Simulation summary

At the DFT (PBEsol) level, ordered CdSe₀.₇₅Te₀.₂₅ [P3m1] (ε_[0001] = +1.5%, uniaxial) shows an energy difference ΔE with respect to the unstrained lattice of 1.129 meV per atom and a tension-positive uniaxial stress of 0.803 GPa.
According to DFT (PBEsol), rock-salt ScN [Fm3̄m] has a modulus of rigidity (Hill average) of 167.0 GPa, a Young's modulus (Voigt–Reuss–Hill average) of 397.4 GPa, a single-crystal elastic constant C11 of 428.3 GPa, a single-crystal elastic constant C12 of 106.3 GPa, a single-crystal elastic constant C44 of 171.1 GPa and a ν_H of 0.190.
At the DFT (PBE) level, Cd₄SSeTe₂ [P2/m] shows a V/N of 25.4 Å^3/atom.
At the PET-OMat-S (machine-learned potential) level, ordered ZnS₀.₅Se₀.₅ [P4̄m2] (-0.75% isotropic strain within the (110) plane) shows an energy difference ΔE with respect to the unstrained lattice of 0.639 meV per atom and a direction-averaged in-plane stress σ_ip (positive for tension) of -0.628 GPa.
At the HSEsol level, YSc₃GaN₅ [R3m] (fixed YSc₃InN₅ cell) shows a theoretical minimum vertical band gap of 2.322 eV.
According to DFT (PBE), ordered SrS₀.₂₅Se₀.₇₅ [R3̄m] has a m_h* (harmonic average over directions) of 0.464 m0.
According to r2SCAN+rVV10, ordered Sn₀.₅Ge₀.₅ [Fm3̄m] has a D(E) averaged from about 0.2 eV below to about 0.2 eV above E_F of 0.511 states/eV per atom.
According to DFT (PBE), ScPO₄ [I4̄] (remark: doubtful) has a m_h* (harmonic average over directions) of 2.071 m0.
According to DFT (PBE), CoNbMo₂O₁₀ [P4mm] (remark: doubtful) has a V/N of 14.5 Å^3/atom.
According to DFT (PBEsol), ScAgS₂ [R3m] ([0001], [112̄0] shear strain component = +1.5%) has a mean NN distance of 2.480 Å, a minimum first-shell coordination distance d_min of Sc of 2.525 Å and a maximum first-shell Sc–neighbour separation r_max of 2.617 Å.
According to MACE-MPA-0 (machine-learned potential), L10 AuAg [P4/mmm] (ε_[100] = -1.5%, uniaxial) (remark: without LO-TO splitting) has a highest phonon wavenumber at q = 0 (without LO–TO splitting) of 138 cm-1.
According to DFT (PBEsol), LaH₃O₃ [P6₃] has a V/N of 9.7 Å^3/atom.